Simulation summary

crystal & symmetry & theory & result \\
\hline
MnGaCr2Te6 & R3 & r2SCAN+rVV10 & C15 2.6 GPa \\
SrCa3Au & P21/m & r2SCAN meta-GGA & N(EF) with SOC 0.78 per eV per atom \\
CaAl4Si2O10(OH)2 & Cc & r2SCAN meta-GGA & electron effective mass mn* (density of states) 0.44 m_e; NC (300 K) 7.4e+18 cm^-3; energy offset of the second conduction band from the first 0.34 eV; effective mass of holes 17 m_e; hole density-of-states effective mass 15 m_e; effective valence band density of states (300 K) 1.5e+21 cm^-3 \\
Ni(H2PO4)2·2H2O & P21/c & r2SCAN+U+rVV10 & electron effective mass mn* (density of states) 19 m_e; NC (300 K) 2.1e+21 cm^-3; spacing of the two lowest conduction bands in the spin channel of the CBM 0.08 eV; effective mass of holes 4.2 m_e; in-plane hole effective mass m*h,∥ 3.1 m_e; hole density-of-states effective mass 5.7 m_e \\
C12H8MnN4S2 & C2/c & HSE06 hybrid DFT & calculated band gap 3.06 eV \\
Ti3Nb2MoB4 & Amm2 & r2SCAN meta-GGA & Im ε_inter at ħω = 3 eV 16; Im ε_inter at ħω = 5 eV 12 \\
Sc2Fe2Ga2C & C2/m & r2SCAN meta-GGA & ρλ product along the least favorable axis 58.0 ×10⁻¹⁶ Ω m² \\
CsAuSe2 & P4/mbm & r2SCAN+rVV10 & effective mass of conduction electrons within the a–b plane 1.8 m_e; electron m* (∥ c) 0.26 m_e \\
Y6CN2 & C2/m & r2SCAN+rVV10 & C46 25.4 GPa \\
LiBaAgSiS4 & I-4 & r2SCAN meta-GGA & number of electrons in occupied 4d states per Ag atom 9.9; centroid of the occupied Ag 4d PDOS (E_VBM = 0) -3.29 eV; number of electrons in occupied 5p states per Ba atom 6.0; centroid of the occupied Ba 5p PDOS (E_VBM = 0) -12.64 eV; number of electrons in occupied 3p states per Si atom 2.2; number of electrons in occupied 3p states per S atom 5.0 \\
Fr2LiGdAt6 & Fm-3m & r2SCAN+rVV10 & energy above the convex hull 5 meV per atom; ρ 6.74 g/cm^3; energy of formation including the spin-orbit interaction -1.275 eV per atom \\
Ba2PdCuZn6 & Fm-3m & r2SCAN meta-GGA & Cu–Zn nearest-neighbor distance 2.37 angstrom; Pd–Zn nearest-neighbor distance 2.46 angstrom; Ba–Zn nearest-neighbor distance 3.42 angstrom \\
La4RuSn2 & C2/m & r2SCAN meta-GGA & N(EF) with SOC 0.66 per eV per atom \\
Ni12Sn3Sb & P4/mmm & r2SCAN meta-GGA & width of the energy range where the principal components of Re ε differ in sign 0.00 eV; mean imaginary dielectric constant ε₂ due to interband transitions at wavelengths of 800 to 2500 nm 60 \\
ZrPt4Zn3 & Pmma & r2SCAN meta-GGA & zirconium 4d density of states at the Fermi energy per eV per zirconium atom 0.46; platinum 5d density of states at the Fermi energy per eV per platinum atom 0.13; zinc 3d density of states at the Fermi energy per eV per zinc atom 0.006 \\
Sc2RuCuGa4 & Amm2 & r2SCAN meta-GGA & unscreened free-carrier plasma energy ħω_p 3.75 eV; minimum unscreened plasma energy over polarizations 2.84 eV; energy of the lowest-lying plasmon 14.70 eV; solar energy absorption of an opaque layer 44 %; T_lum (film thickness 10 nm) 24 %; width of the energy range where the principal components of Re ε differ in sign 0.00 eV \\